Simulation summary

MoS$_{2}$ (No. 187) by evGW0 from r²SCAN -> evGW0 direct band gap 2.17 eV